DFT (LDA) predicts that a neutral P vacancy defect (Vac_P) in a sheet of P1 S3 Zn1 (30-atom cell) has an electron affinity of 4.8 eV.
EV93 gives Ba1 Mg1 S2(100) in Pnma, #62 (3.6 Å film) an electron affinity of 2.3 eV.
DFT-PBEsol gives a Se atom occupying a Te lattice site (Se_Te) in a sheet of I6 Li2 Te1 (1 in 7) an electron affinity of 4.5 eV.
EV93 gives I1 Mg1 Sb1 Se2(010) in C2/m, #12 (8.1 Å film) an electron affinity of 3.6 eV.
DFT-r2SCAN gives the (11-20) surface of Ba2AuO2I in R-3m (10.8 Å film) an electron affinity of 1.7 eV.
DFT-PBEsol gives Li2 Na2 P2 Sr1(11-20) in R-3m, #166 (11.1 Å film) an electron affinity of 2.6 eV.
DFT-r2SCAN gives K2 Na2 O4 Th1(001) in C2/m, #12 (21.3 Å film) an electron affinity of 0.7 eV.
DFT-PBEsol gives Cd2 Cu1 In1 S4(100) in I-42m, #121 (11.3 Å film) an electron affinity of 4.1 eV.
DFT-HSE06 gives Ga substituting for Al in a sheet of AlAsSiS (1 in 12) (remark: doubtful) an electron affinity of 3.7 eV.
HSEsol+SOC predicts that an isolated sheet of Bi1 Se2 in C2/m, #12 (3 layers) has an electron affinity of 4.4 eV.
DFT (LDA) predicts that the (110) surface of NaTaN2 in I-42d (3.8 Å film) has an electron affinity of 3.4 eV.
optPBE-vdW predicts that the (11-20) surface of Na6AsBi in P-6m2 (5.2 Å film) has an electron affinity of 2.8 eV.
SCAN+rVV10 predicts that O6 Sr1 V2(110) in C2/m, #12 (13.4 Å film) (remark: doubtful: the cells may differ in a second way, such as a distortion that only some of them made, so their differences needn't come from the stated change) has an electron affinity of 4.2 eV.
optPBE-vdW predicts that Ga1 In4 P5(100) in I-4, #82 (18.3 Å film) has an electron affinity of 3.7 eV.
r2SCAN+D3(BJ)-ATM predicts that Ba1 Br2 H4 O2(001) in C2/c, #15 (15.2 Å film) has an electron affinity of 1.6 eV.
HISS gives the (11-20) surface of CsScS2 in P63/mmc (9.6 Å film) an electron affinity of 1.4 eV.
BEEF-vdW predicts that Bi1 F6 In1(11-20) in R-3, #148 (11.7 Å film) has an electron affinity of 4.6 eV.
r2SCAN+D3(BJ)-ATM predicts that an isolated sheet of Pd1 Pt3 Se8 in R-3m, #166 (2 layers) has an electron affinity of 5.0 eV.
DFT (LDA) predicts that Ag5 Se4 Sr1(100) in Immm, #71 (8.4 Å film) has an electron affinity of 4.3 eV.
r2SCAN+SOC predicts that Cs1 Li2 Sb1(100) in Pmmn, #59 (4.8 Å film) has an electron affinity of 1.5 eV.
DFT-PBEsol gives Cd2 Mg1 O3(100) in Cmc2_1, #36 (10.5 Å film) an electron affinity of 4.9 eV.
HSE12 gives Hg2 Mg1 S3(100) in Cmc2_1, #36 (6.1 Å film) an electron affinity of 3.6 eV.
HSEsol gives the (010) surface of Co2V2O7 in C2/m (8.5 Å film) an electron affinity of 3.9 eV.
DFT-PBEsol predicts that Ge3 Sn1(110) in I-42d, #122 (6.3 Å film, hydrogen-capped) has an electron affinity of 3.6 eV.
DFT-PBEsol predicts that Br5 Cl1 Cs2 Ti1(100) in I4mm, #107 (14.9 Å film) has an electron affinity of 4.8 eV.
r2SCAN+rVV10 predicts that the (11-20) surface of BaCo2F6 in P-31m (8.0 Å film) has an electron affinity of 3.6 eV.
r2SCAN+D3(BJ)-ATM gives Mg2 N2 Zn1(100) in C2/m, #12 (4.6 Å film) an electron affinity of 4.0 eV.
DFT (LDA) gives the (010) surface of Pb3S2Se in P21/m (8.4 Å film) an electron affinity of 3.6 eV.
DFT (LDA) gives an isolated sheet of Hf1 S6 Ti1 Zr1 an electron affinity of 5.8 eV.
DFT-PBEsol predicts that As1 Ba2 Mg1 Sb1(100) in Cmc2_1, #36 (7.1 Å film) has an electron affinity of 3.3 eV.
HSE06+D3 predicts that a sheet of Mo2SSe2Te in Cm (1 layer) (remark: doubtful) has an electron affinity of 3.4 eV.
rev-vdW-DF2 gives Bi2 Se2 Te1(100) in Immm, #71 (10.6 Å film) an electron affinity of 4.7 eV.